Simulation summary

With rev-vdW-DF2, we obtain for Ru(PhEt)(chd) adsorbed on Ru(0001) precovered with 7.5 NH per nm² (1.59 nm² cell, PhEt: ethylbenzene, chd: 1,3-cyclohexadiene) (remark: this method missed its lab check on clean surfaces) an adsorption energy ΔE_ads (exothermic negative) of -0.98 eV.

With r²SCAN with semicore states, we obtain for an O atom (bonded to 2 In and 1 Ga at 1.83 to 2.13 Å) in reduced-density amorphous InGaZnO4 (ρ = 4.75 g cm⁻³) (defect-free, quenched sample 1) (remark: such values missed their lab check; a learned potential made the glass) a NQCC C_Q for ¹⁷O of 5.93 MHz.

Calculations on O interstitial in amorphous In-Zn-O (In:Zn = 1:5) (mean over sites) with HSE (remark: a learned potential made the glass; not checked against measurements, and a related check on crystals missed; the RPA puts such levels lower in energy) yield an E_CBM - E(0/-2) of 0.72 eV.

Calculations on the reaction TiCpCl3* → Ti(cyclo[CCHCHCHCH])Cl3* + H* on Al-terminated Al3Ti(110) with RPBE//rev-vdW-DF2 (remark: this method puts whole depositions too far uphill) yield a ΔE_r (each adsorbed species calculated separately) of 0.33 eV.

With r²SCAN+rVV10, we obtain for the etch step (*Ge)(*GeCl)(*Si)SiCl + HCl(g) → (*GeCl)(*Si)SiCl2 + *GeH (HCl breaking the Si-Ge back bond) on Si0.5Ge0.5(100)-(2×1) with one Cl per dimer atom (1.22 nm² cell) (remark: one random arrangement of the alloy) a r(Si-Cl) at the TS, bond formed of 2.81 Å, a r(Ge-H) at the TS, bond formed of 1.76 Å, a Cl-H separation at the saddle point (bond broken in the reaction) of 1.83 Å, a Si-Ge separation at the saddle point (bond broken in the reaction) of 2.78 Å and a lower bound on the magnitude of the transition-state imaginary frequency of 476 cm^-1.

With GGA-PBEsol, we obtain for the band of the bend of OH bonded to Hf and Si (mixed with the bend of OH bonded to Si; motion of the slab's own bonds; the higher in wavenumber of 2 such; 2 modes per cell) at the reacting site before the step Hf-O-H* + SiCl4 → Hf-O-SiCl3* + HCl (earlier: HfCl4 binds at O-H and loses Cl as HCl, then H2O replaces the grafted group's Cl with OH, releasing HCl (three times)) on α-cristobalite SiO2(101) with 4.9 single silanols per nm² (1.6 nm² cell) (remark: such values missed their lab check in r2SCAN+rVV10) an intensity-weighted band center in the harmonic approximation of 972 cm^-1.

With HSE06 on r²SCAN+rVV10 geometries, we obtain for zb-GaN:Sc with Sc on 16.7% of cation sites (stress-free, one quasi-random Ga40Sc8N48 cell) (remark: not checked against measurements) an E − E_wz of 33.3 meV per formula unit.

Calculations on a C atom (in C6H5S; bonded to 2 C and S, and to Co of the surface) of reacted PhSH (split into C6H5S (on Co) and H (on Co)) on bare Co(0001) (coverage 1.19 per nm²) with r²SCAN ΔSCF on r²SCAN+rVV10 geometries (remark: not checked against measurements; other products may be lower) yield a core-level C 1s binding-energy shift (relative to C bonded to 2 C and S in gaseous PhSH, after adding the adsorbate-free surface's work function) of -1.49 eV, an initial-state part of the C 1s shift (relative to C bonded to 2 C and S in gaseous PhSH, after adding the adsorbate-free surface's work function) of 1.49 eV and a final-state (screening) part of the C 1s shift (relative to C bonded to 2 C and S in gaseous PhSH, after adding the adsorbate-free surface's work function) of -2.98 eV.

With PBEsol ΔSCF on r²SCAN+rVV10 geometries, we obtain for a W atom (in Cl5W; bonded to 5 Cl, and to 3 Rh of the surface) of reacted WCl6 (split into Cl5W (on Rh) and Cl (on Rh)) on uncovered (111) face of rhodium (coverage 1.01 per nm²) (remark: its lab check passed, but had no case like this; its calibration, in a metal, may not carry over; other products may be lower; less sure for a transition metal in a compound) a W 4f7/2 BE (vs. E_F, one-point calibration to experiment) of 32.33 eV.

With PBEsol on r²SCAN geometries, we obtain for the model's 26 N atoms bonded to five Ta in the electrode in a stack of TaN(001)/amorphous SiO2/TaN(001) with an excess of 4.0 O atoms nm⁻² (remark: atoms' shifts narrowly missed their lab check; one small model of the interface) an average initial-state shift of the nitrogen 1s binding energy with respect to its mean value inside the electrode of -0.52 eV, a minimum N 1s initial-state CLS with respect to the average line position in the electrode interior of -0.89 eV and a maximum initial-state N 1s core-level shift relative to the mean line inside the electrode of -0.08 eV.

Calculations on the reaction cyclo[C(CHCH3)CHCHCHCH]* → cyclo[C(CHCH2)CHCHCHCH]* + H* on Ru/Si-terminated CsCl-type RuSi(110) with rev-vdW-DF2 (remark: not checked against measurements) yield a ΔE_r (each adsorbed species calculated separately) of 0.15 eV.

Calculations on the gas-phase reaction Mg(mmp)2 → Mg(mmp) + mmp (mmp: 1-methoxy-2-methyl-2-propoxo) with a collision-limit estimate on CCSD(T)//PBE0-D3(BJ) (remark: not checked against measurements) yield an upper-limit estimate of log10(k_∞ / s⁻¹) at T = 200 °C of -34.1, an upper-limit estimate of log10(k_∞ / s⁻¹) at T = 300 °C of -24.4 and an upper-limit estimate of log10(k_∞ / s⁻¹) at T = 400 °C of -17.6.

With harmonic transition-state theory on optB88-vdW//rev-vdW-DF2, we obtain for the reaction CH3OH* + F* → CH3O* + HF* on Mo(110) precovered with 7.1 F per nm² (1.12 nm² cell) (remark: the same calculation in rev-vdW-DF2 missed its lab check on clean surfaces' barriers; the layer rearranges into a higher form than its reference, and a lower one may exist) a common logarithm of the rate constant of the forward reaction in s⁻¹ per site, at 200 °C and unit coverages of 10.0, a common logarithm of the rate constant of the forward reaction in s⁻¹ per site, at 300 °C and unit coverages of 10.8 and a common logarithm of the rate constant of the forward reaction in s⁻¹ per site, at 400 °C and unit coverages of 11.4.

Calculations on an isolated pair of neutral Re and Bi atoms (lowest electronic state found, the interaction energy over the bare nuclei's repulsion) with scalar-relativistic r²SCAN (remark: not checked against measurements; lacks spin-orbit coupling, which matters here) yield an interatomic screening function at 1.2 Å separation of 0.00207, an interatomic screening function at 1.3 Å separation of 0.00148, an interatomic screening function at 1.4 Å separation of 0.00106, an interatomic screening function at 1.5 Å separation of 0.000758, an interatomic screening function at 1.6 Å separation of 0.000525 and an interatomic screening function at 1.8 Å separation of 0.000223.

With DD-PBE0 on r²SCAN geometries, we obtain for Sc_i in amorphous Si3N4 (charge +2, Fermi level at mid-gap, mean over cells' lowest sites) (remark: not checked against measurements; a learned potential made the glass; the guest binds to a flaw of the glass in some cells; an electronic state is unsure; the glass settled further in some cells) a dissolution energy with respect to a free Sc atom of -4.82 eV.

With transition-state theory on optB88-vdW//r²SCAN+rVV10, we obtain for the reaction Hf(NMe2)4 → Hf(NMe2)3* + NMe2* (Hf(NMe2)4 = tetrakis(dimethylamido)hafnium) at a full inhibitor layer of methanethiol (bound by MeSH → CH3S* + ½ H2; 6.1 per nm²) on clean (111) facet of Cu (1.48 nm² cell, gas at 10 Pa) (remark: not checked against measurements; a product has no bond to the surface, and might desorb; a surface atom is drawn up, over an unknown barrier; an unconfirmed saddle; other bonds change too; the product can fall back, so it assumes a further step that takes 1 s; with estimated vibrations) a lg(r_net / s⁻¹) per site, competing pathways excluded, T = 150 °C of -27.1, a lg(r_net / s⁻¹) per site, competing pathways excluded, T = 250 °C of -25.5 and a lg(r_net / s⁻¹) per site, competing pathways excluded, T = 350 °C of -24.3.

With scalar-relativistic CCSD(T), we obtain for an isolated pair of neutral S and Hg atoms (lowest electronic state found, classical scattering by the repulsive part of the potential, by centre-of-mass energy) (remark: not checked against measurements; less sure, as one determinant describes the pair poorly) a diffusion cross section at 1000 eV of 1.45 Å².

With ωB97M-V//r²SCAN+rVV10, we obtain for the reaction Hf* + 4 F* + NH3(g) → HfF4(NH3)(g) at the added Hf atom (originally bonded to 6 F) on (100) surface of HfF4 with one extra HfF4 unit (1.52 nm² cell) (remark: not checked against measurements) an energy change of the overall reaction per etched atom of 1.05 eV.

Calculations on the elementary step Ti(NH)I* → Ti(NH)* + I* at the N/Ti-terminated (100) surface of TiN with rev-vdW-DF2 (remark: this method missed its lab check; the top lies below the separated reactants or products) yield an activation energy (E_a) relative to the adsorbed reactant state of 1.24 eV.

With r²SCAN + dilute-defect thermodynamics, we obtain for Ni_{Al} in Ni5Al3 [Cmmm] (the 4j Al site, with the a axis shorter than b) (remark: not checked against measurements) an effective defect formation energy in the stoichiometric compound at low temperature of 1.02 eV.

With PBE0-D3(BJ)//ωB97X-D3(BJ), we obtain for the gas-phase dissociation AsO2 → AsO + O (remark: not checked against measurements) a bond dissociation energy at 0 K of 3.61 eV.

With PBEsol ΔSCF on r²SCAN+rVV10 geometries, we obtain for a C atom (bonded to O and 2 C, and to Si of the surface) of intact adsorbed acetone on clean C54-TiSi2(001) (coverage 0.64 per nm²) (remark: its lab check passed, but had no case like this; the thin slab distorts; the surface is metastable, as it has a lower form) a C 1s BE (vs. E_F, one-point calibration to experiment) of 285.82 eV.

Calculations on β-Ga2O3 (space group C2/m) doped with 3.2×10²¹ cm⁻³ Zr (8.33% substitution on the Ga sublattice) (periodic array of neutral dopants, site beside 6 O, at the undoped r2SCAN lattice, no spin-orbit coupling) with HSE06 on r²SCAN geometries (remark: this method missed its lab check) yield an a-axis optical mass m*_opt (undoped host, rigid bands, same electron concentration) of 0.591 m_0, an optical effective mass along b of the undoped host in the rigid-band approximation at the same electron concentration of 0.556 m_0 and an optical mass m*_opt normal to the ab plane (undoped host, rigid bands, same electron concentration) of 0.546 m_0.

With r²SCAN+rVV10, we obtain for an isolated slab with 5 metal-atom layers built from bulk P42/nmc Hf0.5Zr0.5O2 in the (101) orientation (indexed on a 3.6 × 3.6 × 5.2 Å cell, Hf and Zr in alternate planes, with 3 NH3 taken up on each face per 45 Å² cell) (remark: not checked against measurements; it may have no barrier to the lower form; some molecules are loosely bound and turn easily; sensitive to the arrangement of H; only metastable) a cation layer 1–2 spacing (numbering from the higher-E_vac side) of 2.962 Å, a cation layer 2–3 spacing (numbering from the higher-E_vac side) of 2.955 Å, a cation layer 3–4 spacing (numbering from the higher-E_vac side) of 2.972 Å and a cation layer 4–5 spacing (numbering from the higher-E_vac side) of 2.978 Å.

With r²SCAN, we obtain for the S-decorated interface (8.1 S/nm²) between two L1_2-phase Al3Sc(111) crystals (listed from the bottom up, close-packed rows parallel, the two leads aligned) (remark: this method missed its lab check; an idealized interface) a work of separation for the easiest cleavage plane of 0.43 J m⁻².

With ωB97M-V without VV10//ωB97X-D3(BJ), we obtain for gaseous SiEt(OMe)3 (name: ethyltrimethoxysilane) a permanent electric dipole moment of 1.11 D.

Calculations on the gas-phase dissociative ionization e⁻ + IrMeCl3 → IrMeCl2 + Cl⁺ + 2 e⁻ with r²SCAN-D4//ωB97X-D3(BJ) (remark: not checked against measurements) yield a reaction threshold energy from thermochemistry at 0 K of 15.58 eV.

Calculations on gaseous AsOBr2 (name: dibromooxoarsenic) with ωB97M-V//ωB97X-D3(BJ) yield a Br 4p weight in the excess-electron MO of the relaxed anion of 39 %, an O 2p weight in the excess-electron MO of the relaxed anion of 38 %, an As 4s weight in the excess-electron MO of the relaxed anion of 11 %, an As 4p weight in the excess-electron MO of the relaxed anion of 10 % and a r.m.s. radius of the attached electron's orbital in the geometry-optimised anion of 2.2 Å.

With r²SCAN+rVV10, we obtain for a Cl atom (bonded to 2 Zn of the surface; one of 2 alike) of the adsorbed product of the step HfCl3* → HfCl2* + Cl* (earlier: HfCl4 dissociates at its bond to Cl) on bare wurtzite ZnO(10-10) surface (coverage 0.75 per nm²) (remark: the product may have lower forms) a min. Cl-Zn bond length (to surface) of 2.27 Å, a largest Cl(adsorbate)–Zn(surface) bond distance of 2.41 Å and a z coordinate relative to the highest non-hydrogen atom of the slab without adsorbate of 2.2 Å.

With r²SCAN+rVV10, we obtain for the reaction Si-H + H2 → Si-H + H2 of one molecule with one Si-H bond in Si44N62H26 model of a-SiN:H with 20% hydrogen content (at one 1.47 Å bond picked for a low product, with the attacked Si bonded to 1 H and 3 N, and the leaving H to 1 Si) (remark: this method missed its lab check on reaction energies; the glass is a bond-switching model; an exchange, so it measures only a rearrangement of the glass) a ΔG_rxn (25 °C, gas-phase byproduct, each gas at 1 bar) of 0.00 eV, a ΔG_rxn (400 °C, gas-phase byproduct, each gas at 1 bar) of 0.00 eV and a ΔG_rxn (900 °C, gas-phase byproduct, each gas at 1 bar) of 0.00 eV.

Calculations on the mean line of the regular C atoms inside the 3C-SiC in a stack of SiO2 on 3C-SiC(001) with HSE06 ΔSCF (remark: one small model of the interface) yield a core-level C 1s binding energy (from the valence band maximum of 3C-SiC, calibrated to one measured line) of 281.45 eV.

Calculations on monoclinic P21/c ZrO2 co-doped with In (12.5%) and Ta (12.5%) on the cation sublattice (stress-free, one quasi-random Zr24In4Ta4O64 cell) with LDA yield a mean strain-clamped static permittivity, electronic plus ionic of 20.0, a smallest principal component of the clamped static dielectric tensor of 16.2, a middle principal static relative permittivity at fixed strain of 21.3 and a largest principal static relative permittivity ε^S of 22.7.